First-principles data

According to DFT-PBEsol, O₆Sn₂TiZr (#107) (remark: doubtful) has an average electron effective mass of 0.32 m₀.
At the DFT-r2SCAN level, Ba₂O₉SrTi₃ (#65) shows an average electron effective mass of 0.63 m₀.
According to DFT-PBEsol, SrTe2O6 (Cmcm) has an average electron effective mass of 1.13 m₀.
According to WC, Sc2GaAl3N6 (C2/m) (remark: doubtful) has an average electron effective mass of 0.47 m₀.
According to DFT-r2SCAN, K4I3Cl (Im-3m) has an average electron effective mass of 0.33 m₀.
According to DFT-PBE, Bi₄ClO₄P (#12) has an average electron effective mass of 0.20 m₀.
At the PBE+D3(BJ) level, Cl₂LaN₂Nb (#160) shows an average electron effective mass of 1.55 m₀.
At the DFT-r2SCAN level, CCaO₂Sc₂ (#139) (remark: doubtful) shows an average electron effective mass of 0.32 m₀.
At the DFT-PBEsol level, Al₆BGaP₈ (#1) (remark: doubtful) shows an average electron effective mass of 0.44 m₀.
At the DFT-r2SCAN level, Cd₃HgSeTe₃ (#8) shows an average electron effective mass of 0.05 m₀.
At the mBJ level, LuNbO₈ScTa (#3) shows an average electron effective mass of 3.01 m₀.
According to DFT-PBEsol, Cl₈Cs₄HgZn (#6) has an average electron effective mass of 0.76 m₀.
At the DFT-PBEsol level, MgSnPbBr6 (P312) shows an average electron effective mass of 0.34 m₀.
According to PBE+D3, GeMg₂N₄Si (#7) has an average electron effective mass of 0.30 m₀.
According to rev-vdW-DF2, an atomically thin sheet of MoSSe (#8) (thickness 1 layer) has an average electron effective mass of 0.60 m₀.
At the DFT (LDA) level, an atomically thin sheet of MnP₂S₅SeSn (remark: doubtful) shows an average electron effective mass of 2.25 m₀.